## transfer of CH2CHCHCH2 from adsorbed Ir(CH2CHCHCH2) to the Ir(111) surface, leaving an Ir adatom
r2SCAN+rVV10//rev-vdW-DF2 results
remark: the same calculation in rev-vdW-DF2 missed its lab check
activation barrier from the adsorbed reactant: 1.03 eV

## the reaction TaF3* → TaF2* + F* on N-terminated ε-TaN(10-11)
optB88-vdW//rev-vdW-DF2 results
remark: the same calculation in rev-vdW-DF2 missed its lab check
activation barrier from the adsorbed reactant: 0.42 eV
energy of the transition state relative to the gas-phase reactant: -4.47 eV